Computed values

Ca2MgO3 in #71 by MS1 => theoretical widest gap near the Fermi level 4.849 eV, theoretical gap between filled and empty levels 4.849 eV
AgBa5 in #123 by PBEsol => elastic constant C33 16.59 GPa, elastic constant C44 8.11 GPa, Poisson's ratio (Hill average) 0.307, longitudinal speed of sound in a polycrystal 2.003 km/s, transverse speed of sound in a polycrystal 1.056 km/s, elastic Debye temperature 96.22 K
GeHfNi(010) surface in #62, thickness t = 5.7 Å by PBEsol => density of states within about 0.2 eV of the Fermi level 0.814 states/eV per atom
Ga4La2MgZn3 in #21, point defect Sn_Ga (site 2 of 3), 1 of 12 replaced by HSE06 => density of states within about 0.4 eV of the Fermi level 0.267 states/eV per atom